First-principles data

Within r2SCAN, an O atom (bonded to 2 Ga and 1 Zn at 1.84 to 2.00 Å) in a-In–Ga–Zn–O with cation ratio In:Ga:Zn = 1:3:2 (quenched structure 6, no defects) (remark: such values missed their lab check; a learned potential made the glass) is found to have an oxygen-17 quadrupolar coupling C_Q of 4.85 MHz and an asymmetry parameter η of the electric field gradient tensor of 0.55.

Within DD-PBE0 on HSE06 geometries, a Zn–Li defect pair (Zn(Ga)–Li(i)) in β-Ga2O3 [C2/m, #12] (charge +2, spin 1, on the Ga site with 4 O at a mean 1.84 Å, about Cs symmetry, nucleus: Ga with 6 O at 1.92 to 2.06 Å, 2.02 Å from the atom with the most spin, mean of 2 alike) (remark: the isotropic part lacks core polarization) is found to have an A_iso(⁶⁹Ga) of -28.8 MHz and an anisotropic part (A∥ − a_iso)/2 of the ⁶⁹Ga hyperfine interaction of 0.21 MHz.

Within DD-RSH-CAM, an Ag-on-Al substitution (Ag(Al)) in monoclinic YAl3N4 (yttrium aluminum nitride) [Cm, #8] (ordered alloy, Wyckoff position 2a, coordinated by 4 N at an average distance of 1.96 Å) (remark: the carriers may be the host's own; a charge may not be stable; a further charge may be stable) is found to have a most positive thermodynamically stable charge state of 4 e.

Within rev-vdW-DF2, the reaction SiH3CH3* → CH3* + SiH3* on Si-terminated MnP-type RhSi(011) (axes b < a < c) precovered with 10.1 F per nm² (1.58 nm² of surface per periodic cell) (remark: this method missed its lab check on clean surfaces' barriers; the layer has a lower arrangement that the search missed; the saddle has no imaginary mode on a rigid slab; the surface itself rearranges; counts from the reactant's rearranged layer; the top may be too high, as its layer is in a higher form than the reactant's; may include a further rebuilding of the surface) is found to have an energy of the activated complex relative to the reactant in the gas phase of 1.02 eV.

A Pt-on-Al substitution (Pt(Al)) in 2H-AlN (charge -1, spin 1, about Cs symmetry, nucleus: Al with 4 N at 1.82 to 1.90 Å, 3.04 Å from the atom with the most spin, mean of 2 alike) was studied in DD-PBE0 on HSE06 geometries (remark: the isotropic part lacks core polarization), where its isotropic hyperfine parameter a for ²⁷Al equals 6.22 MHz and its ²⁷Al anisotropic hyperfine constant b (A∥ = a + 2b) equals 0.51 MHz.

Within HSE06 on r²SCAN geometries, W_i in amorphous HfAl2O5 (charge state q = +1, electron chemical potential at midgap, average over the cells' most stable sites) (remark: not checked against measurements; a learned potential made the glass; the glass settled further in some cells) is found to have an incorporation energy relative to an isolated W atom of -3.46 eV.

Within BEEF-vdW on rev-vdW-DF2 geometries, an ordered monolayer of the aminosilane C12H29NSi (O-H* + R-SiMe2(NMe2) → O-SiMe2R* + HNMe2, R = octyl) on hydroxylated rutile SnO2(110), with 4.7 terminal OH and 4.7 bridging OH per nm² (areal density 3.11 nm⁻², 2-molecule supercell) (remark: not checked against measurements; sensitive to the slab's thickness) is found to have a monolayer formation energy per molecule from the uncoated substrate and the vapor (negative values favorable) of -0.38 eV.

Within r²SCAN+rVV10, the etch step (*N)SiF3 + HF(g) → *NH + SiF4(g) (HF breaking the last Si-N back bond; once the site has reacted with 2 HF) on amorphous Si3N4 with 4.3 NH2 and 4.3 NH per nm² (at the Si that starts bonded to F at 1.57, F at 1.58, F at 1.59 and N at 1.68 Å, whose 1.68 Å bond breaks, 1.16 nm² cell) (remark: one patch of a glass that a learned potential made; one site of one small amorphous model; the reference surface relaxed to a lower form; the surface is metastable, as it has a lower form) is found to have a ZPE correction to Ea (adsorbed state → TS) of 0.00 eV, a ΔE_ZPE of the transition state vs. separated reactants of 0.06 eV and a zero-point energy term in the adsorption energy of the pre-reaction complex of 0.06 eV.

Within rev-vdW-DF2, CH3C(CH)O adsorbed on Pt(111) is found to have a nearest surface Pt distance from adsorbate C of 2.07 Å, a nearest surface Pt distance from adsorbate O of 2.10 Å, a r_max(C–H), adsorbate-internal bonds of 1.10 Å, a maximum C-C bond length within the adsorbate of 1.50 Å and an intramolecular C–O bond length of the adsorbed species of 1.26 Å.

perovskite (SrTiO3)_8 containing 4 Sr-site Na and 4 Ti-site Nb (stress-free P1 structure, one SQS configuration, axes of the pseudocubic cell with a ≤ b ≤ c) was studied in LDA (remark: not checked against measurements), where its lattice constant a equals 3.837 Å, its unit-cell dimension b equals 3.869 Å, its c equals 3.896 Å and its formula-unit volume equals 57.83 Å^3.

interstitial H in non-crystalline In-Ga oxide of metal ratio In:Ga = 1:1 (180-atom supercell, sample 1, EF at the CBM, referenced to ½H2) was studied in DD-PBE0 (remark: a learned potential made the glass; the activation energy is too high, to judge by measurements), where its E_form,min + E_mig (long-range), charge +1 equals 0.53 eV.

Within r²SCAN with half a core hole, an O atom (neighbours Ga at 1.85 Å (which has 4 O), Ga at 1.92 Å (4 O), In at 2.11 Å (5 O); 2.26 Å from the defect) at an O vacancy (charge +2; the missing O was bonded to 1 In and 2 Ga; nearest metals Ga at 2.0 Å, Ga at 2.3 Å, In at 2.5 Å, Ga at 2.9 Å and Ga at 3.1 Å) in a-InGaO (In:Ga = 1:2) (spectrum broadened by 1 eV, photon energies calibrated using the experimental ZnO peak) (remark: such values missed their lab check; a learned potential made the glass) is found to have a leading-edge position of the O K-edge XAS at σ_abs = 0.25 Mb of 532.38 eV, a center of mass of the O K-edge XAS spectrum between 528 and 548 eV of 538.89 eV, a 1st peak energy in O K-XANES (of 2 peaks) of 535.8 eV and an energy of the 2nd of 2 peaks in the O K-edge XANES of 538.7 eV.